We ran DD-PBE0 on HSE06 geometries on the (N_O + N_O) complex in hexagonal GeO₂ (charge +1, spin 1/2, about C1 symmetry, nucleus: Ge with 3 O at 1.72 to 1.75 Å and 1 N at 1.96 Å, 3.04 Å from the atom with the most spin) and found that its e²qQ/h of ⁷³Ge is -32.2 MHz and its Voronoi spin population of the atom is 0.008 electrons.